First-principles data

| Compound | Space group | Case | Method | Calculated VBM–CBM gap [eV] |
|---|---|---|---|---|
| ZrTi$_2$HfO$_8$ | Cmmm | on the lattice of ZrTi2GeO8 | DFT-HSE06 | 4.0 |
| Zr$_2$AgZn | P4/mmm | - | HSE12s | 0.0 |